Computed values

AgCuAl4 (P4/mmm, tetragonal) by rMGGAC → DOS within ~0.2 eV of EF 0.241 states/eV per atom